r2SCAN+U gives CrFeO₁₂V₄ (C2) a hole mass (at 9° from the normal to the ab plane) of 5.3 m_e, a hole mass (at 9° from a) of 19 m_e and a hole mass (along b) of 23 m_e.

r²SCAN gives NdPtSb (P6₃mc) a formation energy of -1.3 eV/atom.

r²SCAN predicts that Ca₂Ga₄Ir₃Mn (P4̄m2) has a mean Bader charge (Ca) of 1.43 e, a mean Bader charge (Mn) of 0.56 e, a mean Bader charge (Ir) of -1.48 e and a mean Bader charge (Ga) of 0.26 e.

r2SCAN+rVV10 gives C₁₄H₁₈ (P2₁/c) an energy above hull of 247 meV/atom, a cohesive energy of 4.62 eV/atom and a density of 1.21 g/cm³.

r2SCAN+U gives CoO₃Sn (R3̄) an elastic constant (C11) of 312 GPa, an elastic constant (C12) of 161 GPa, an elastic constant (C13) of 108 GPa, an elastic constant (C33) of 229 GPa, an elastic constant (C44) of 53.0 GPa and an elastic constant (C14) of 10.2 GPa.

r²SCAN gives Co₄MgSn₆ (I4̄2m) a calculated band gap of 0.0 eV.

r²SCAN predicts that CoLa₄Zn (P1̄) has a volume of 29 Å³/atom.

r2SCAN+U predicts that F₅FeGa (C2/m) has an elastic constant (C44) of 30.4 GPa, an elastic constant (C55) of 86.2 GPa, an elastic constant (C66) of 28.6 GPa, an elastic constant (C15) of 5.5 GPa, an elastic constant (C25) of -19.6 GPa and an elastic constant (C35) of 0.3 GPa.

r²SCAN predicts that LiSr2MnH6 (Fm-3m) has a nearest neighbours (Mn–H) of 1.74 Å, a nearest neighbours (Li–H) of 2.00 Å and a nearest neighbours (Sr–H) of 2.65 Å.

r²SCAN gives Mo₂V₉ (C2/m) an elastic constant (C44) of 49.0 GPa, an elastic constant (C55) of 62.1 GPa, an elastic constant (C66) of 51.6 GPa, an elastic constant (C15) of 23.8 GPa, an elastic constant (C25) of -26.2 GPa and an elastic constant (C35) of 19.3 GPa.

r2SCAN+rVV10 predicts that P₄S₆ (P2₁/c) has a formation energy of -0.2 eV/atom. In experiments on P2S3 (phase not stated), the formation enthalpy is -19.2 kcal/mol, or -0.167 eV/atom (298 K).

r²SCAN gives AgAs₂CuMg₂ (Pm) a nearest neighbours (Cu–As) of 2.48 Å, a nearest neighbours (Mg–Cu) of 2.54 Å, a nearest neighbours (Mg–Ag) of 2.64 Å and a nearest neighbours (Ag–As) of 2.65 Å.

r2SCAN shifted to the HSE06 gap predicts that 6H-perovskite Ba₃O₉Ru₂Y has a refractive index at 589 nm (across c) of 2.02 and a refractive index at 589 nm (along c) of 2.81.

r²SCAN gives COY₂ (R3̄m) a permittivity at 633 nm (ε1) of 6.8 and a permittivity at 633 nm (ε2) of 6.4.

r2SCAN+rVV10 predicts that AgI₆Na₂Y (R3) has a field gradient Vzz (Ag) of 12.8 ×10²¹ V/m², a field gradient's asymmetry (Ag) of 0.00, a field gradient Vzz (Y) of 0.169 ×10²¹ V/m² and a field gradient's asymmetry (Y) of 0.00.

r²SCAN predicts that BBaBiO₄ (C2/m) has a shear modulus of 26.3 GPa, a Young's modulus of 67.6 GPa, a Poisson ratio of 0.29, a density of 6.38 g/cm³, a hydrostatic bulk modulus of 48.4 GPa and a universal anisotropy index of 1.6.

r2SCAN+rVV10 predicts that C₁₁H₁₀MoNO₄Pt (P1̄) has a nearest neighbours (H–C) of 1.08 Å, a nearest neighbours (C–O) of 1.15 Å, a nearest neighbours (N–C) of 1.34 Å, a nearest neighbours (Pt–C) of 1.85 Å and a nearest neighbours (Mo–C) of 1.99 Å.

r²SCAN gives Cd₁₃Cs (Fm3̄c) a states at the Fermi level of 0.21 per eV per atom.

r²SCAN predicts that Co₃Ga (P6₃/mmc) has a mean Bader charge (Co) of -0.04 e and a mean Bader charge (Ga) of 0.13 e.

r2SCAN+U+rVV10 predicts that Br₂Cl₂W (C2/m) has a mean Bader charge (W) of 1.94 e, a mean Bader charge (Br) of -0.43 e and a mean Bader charge (Cl) of -0.54 e.

r2SCAN+rVV10 gives PSb₂TeY₄ (P2/m) a band centre from the Fermi level (filled shells, P 3p) of -3.11 eV, an electrons per atom (filled shells, Te 5s) of 1.6, a band centre from the Fermi level (filled shells, Te 5s) of -12.72 eV, an electrons per atom (filled shells, Te 5p) of 4.5 and a band centre from the Fermi level (filled shells, Te 5p) of -4.38 eV.

r²SCAN gives Al₃HfNi (Pnma) an electrons per atom (filled shells, Hf 5d) of 3.2, a band centre from the Fermi level (filled shells, Hf 5d) of -2.09 eV, an electrons per atom (filled shells, Ni 3d) of 8.9, a band centre from the Fermi level (filled shells, Ni 3d) of -2.69 eV, an electrons per atom (filled shells, Al 3p) of 2.3 and a band centre from the Fermi level (filled shells, Al 3p) of -3.76 eV.

r2SCAN+rVV10 gives C₄H₁₆Fe₃N₄Se₄ (C2/c) a bulk modulus of 22 GPa.

r²SCAN predicts that Br₇CsHg₂Rb₂ (I4/mmm) has a r2SCAN gap without the coupling of 0.32 eV.

r²SCAN predicts that Pt₄Rh₂V (C2/m) has a states at the Fermi level per eV per atom of its element (V 3d) of 1.06, a states at the Fermi level per eV per atom of its element (Rh 4d) of 1.08 and a states at the Fermi level per eV per atom of its element (Pt 5d) of 0.77.

r²SCAN gives Ge₂LaRuSc (I4̄m2) an absorption of a small sphere in water (400 to 700 nm) of 13 μm²/μm³ and an absorption of a small sphere in water (700 to 1350 nm) of 4.8 μm²/μm³.

r²SCAN gives Cs₃F₅OZr (I4mm) a field gradient Vzz (Zr) of -10.8 ×10²¹ V/m², a field gradient's asymmetry (Zr) of 0.00, a quadrupole coupling size (Zr) of 45.9 MHz, a highest NQR line (Zr) of 13.8 MHz, a field gradient Vzz (O) of -5.24 ×10²¹ V/m² and a field gradient's asymmetry (O) of 0.00.

r²SCAN gives Ca5V3O12(O2) (P63/m) a states at the Fermi level of 0.050 per eV per atom.

r²SCAN gives Ca₂Ge₃InPd₄ (P4̄m2) a shear modulus of 25.7 GPa, a Young's modulus of 70.9 GPa, a Poisson ratio of 0.38, a density of 7.15 g/cm³, a hydrostatic bulk modulus of 93.2 GPa and a universal anisotropy index of 0.50.

r2SCAN + spin-orbit coupling gives AsCaMgPSr (Cmc2₁) a valence split off energy of 0.16 eV, a valence spin splitting of 11 meV, a valence spin splitting coefficient α of 0.16 eV Å and a conduction spin splitting of 0.00 meV.

r²SCAN predicts that AgMg₃Sr (P2₁/m) has a calculated band gap of 0.0 eV.

r²SCAN predicts that Ca₅Mg (P4/mmm) has a daylight through a 10 nm film of 64 %, a width of hyperbolic range of 0.00 eV and a mean interband ε2 from 800 to 2500 nm of 21.